a free-standing (110) film of 6 cation layers cut from tetragonal (P42/nmc) Hf0.5Zr0.5O2, indexed on a 3.6 × 3.6 × 5.2 Å cell, Hf and Zr in alternate planes, with 1 × (3 O replaced by 2 N) on each face per 26 Å² cell by HSE06 on r2SCAN+rVV10 geometries (remark: this method missed its lab check; it may have no barrier to the lower form; only metastable; the k-mesh can miss a band edge) -> ionization energy from the bulk VBM at the surface with the higher vacuum level 9.10 eV, bulk-referenced ionization potential on the side with the lower vacuum level 7.37 eV